Computed values

substitutional Ta at a lattice site 4.5 Å below the stepped Rh(211) surface
functional: rev-vdW-DF2
Ta z-coordinate relative to the top atoms of the clean slab (positive towards vacuum): -4.53 Å
distance of Ta from the ideal lattice position: 0.02 Å
nearest Ta–Rh separation: 2.68 Å
Ta Bader charge: 1.44 e
maximal displacement magnitude among host atoms: 0.06 Å